Computed values

ScAsRu₂O₆ (C2/m); mBEEF (remark: doubtful: it includes the strain energy of another functional's geometry); formation energy -1.15 eV per atom
LiNb3O8 (P21/c); MACE-MPA-0 (machine-learned potential); formation energy -2.70 eV per atom
CdSn₂Pb₃Te₆ (C2/m); HSE06; formation energy -0.38 eV per atom
SbGa₃Se₆ (P2₁/m); vdW-DF-C09 (remark: doubtful: it includes the strain energy of another functional's geometry); formation energy -0.43 eV per atom
NaClF6 (R-3m); SevenNet-0 (machine-learned potential); formation energy -1.07 eV per atom
Al₅Ga₃N₈ (P1), P1 ordering, 50% unlike pairs; SevenNet-0+D3(BJ) (machine-learned potential); formation energy -1.21 eV per atom
Ti5Mo4Fe (P4/mmm); r2SCAN; formation energy -0.03 eV per atom
InSbF₆ (C2/m); r2SCAN; formation energy -2.57 eV per atom